1. SnSi3 [R3, #146], with the lattice vectors of GeSi3: PBEsol (remark: doubtful: the gap is so narrow that the bands may be crossed or inverted) calculated minimum vertical band gap 0.676 eV
2. PtZrS4 [P2/m, #10], (100) biaxial strain, ε∥ = +1.6%, ε⊥ = 0: PBE+D3(BJ) (remark: without LO-TO splitting) highest optical phonon frequency at Γ 332 cm^-1
3. zirconium disulphide [P6_3mc, #186]: PBE+D3(BJ) electron band mass 0.62 m0
4. MoReTe4, sheet, +2.4% uniaxial strain along a shortest lattice vector: LDA average DOS within approximately ±0.2 eV of the Fermi level 0.394 states/eV per atom